Computed values

amorphous In-Ga-Zn-O (In:Ga:Zn = 4:2:3), O atom (bonded to 2 In and 1 Ga; 2.84 Å from the defect) at interstitial H (charge -1; as H on metal; nearest metals In at 1.9 Å, In at 2.1 Å, In at 3.0 Å, Zn at 3.3 Å and Ga at 3.6 Å) by DFT (r2SCAN) (remark: not checked against measurements; a learned potential made the glass; usually not the lowest form at this charge; without the cell's charged background, about 0.2 eV higher per unit of positive charge; with the core hole its sign may differ) => initial-state O 1s binding-energy shift (relative to its element's mean in the defect-free film) -0.54 eV, initial-state O 1s binding-energy shift (relative to the same atom without the defect) -0.18 eV
a-InGaZnO₄ (low density, 5.53 g/cc), O atom (bonded to 3 In and 1 Zn; 3.44 Å from the defect) at an O vacancy holding one H (charge -1; as H on metal; the missing O was bonded to 1 Ga and 2 Zn; nearest metals Ga at 1.8 Å, Zn at 2.1 Å, Zn at 2.6 Å, In at 2.9 Å and Ga at 3.1 Å) by DFT (r2SCAN) (remark: not checked against measurements; a learned potential made the glass; the structure isn't a minimum in HSE06; it may ionize in a larger cell; metals trap two of the electrons, and in HSE06 such forms are almost never as stable as charge +1; includes a lasting rearrangement of the glass; without the cell's charged background, about 0.2 eV higher per unit of positive charge; with the core hole its sign may differ) => initial-state O 1s binding-energy shift (relative to its element's mean in the defect-free film) -0.04 eV, initial-state O 1s binding-energy shift (relative to the same atom without the defect) 0.05 eV